* InGa3TeSe3 in P3m1, (0001) biaxial strain, ε = +0.75%: PBE+D3(BJ) (remark: without LO-TO splitting) highest zone-center phonon 293 cm-1
* FePt in Pm-3m: PBEsol (remark: not the ground state; without LO-TO splitting) highest zone-center phonon 175 cm-1
* hafnium nickel silicide (HfNiSi2) in Pmn21: PBEsol formation energy -0.66 eV/atom
* Li2CdSiS4 in I-4, -1% uniaxial strain parallel to [001]: PBE+D3(BJ) volume 20.1 Å³/atom
* bismuth iron oxide (BiFeO3) in R3c, +1.5% biaxial strain in (0001), no Poisson relaxation: PBEsol (remark: not the ground state) magnetic moment 0.67 μB/atom [lab value: BiFeO3 (perovskite): saturation moment per atom 0.01 μB (in a saturating field, 5 K, weak ferromagnetism of canted antiferromagnet, epitaxial film, SQUID magnetometry)]
* GeSe, sheet: HSEsol calculated band gap 1.24 eV
* Au2In in P63/mmc: PET-OMat-S (machine-learned potential) volume 19.8 Å³/atom
* hafnium zirconium oxide (Hf3ZrO8) in P-1: revPBE (remark: doubtful: it includes the strain energy of another functional's geometry) formation energy -3.31 eV/atom
* tungsten molybdenum sulfide (WMo3S8) in P-6m2: LDA hole mass (harmonic mean over directions) 0.669 m_e
* FeCoF4 in Cmmm, -0.8% uniaxial strain along [010]: SevenNet-0 (machine-learned potential) energy relative to the unstrained cell 0.233 meV/atom, uniaxial stress, positive in tension -0.745 GPa
* Fe5Co2Pt2Pd intermetallic in P4/mmm: PBEsol density of states within about 0.2 eV of the Fermi level 0.747 states/eV per atom, spin polarisation near the Fermi level -52.81 %, largest spin moment on one atom 2.876 μB
* Cd6MgSeTe6 in Cm: PET-OMAD-S (machine-learned potential) shear modulus (Hill average) 13.05 GPa, Young's modulus (Hill average) 35.32 GPa, Poisson's ratio (Hill average) 0.353, longitudinal speed of sound in a polycrystal 3.228 km/s, transverse speed of sound in a polycrystal 1.538 km/s, elastic Debye temperature 160.3 K
* GeSiO4 in P1, P1-ordered, unlike-pair fraction 25%: PBE density 2.797 g/cm³, mean distance to the nearest neighbour 1.681 Å
* sodium lanthanum titanium oxide (NaLaTi2O6) in P4/mmm: PBE shear modulus (Hill average) 92.40 GPa, Young's modulus (Hill average) 236.2 GPa, elastic constant C11 316.9 GPa, elastic constant C12 87.34 GPa, elastic constant C13 119.7 GPa
* indium scandium nitride (InScN2) in P3m1: LDA density 5.524 g/cm³, mean distance to the nearest neighbour 2.089 Å, lattice constant a 3.561 Å, lattice constant c 10.28 Å, mean distance from the Sc site to its 4 nearest neighbours 2.080 Å
* CrSe2 in P-3m1, +3% uniaxial strain along [11-20], other dimensions held: rVV10 mean distance to the nearest neighbour 2.515 Å, shortest distance from Se to its first shell of neighbours 2.515 Å, longest distance from Se to its first shell of neighbours 2.534 Å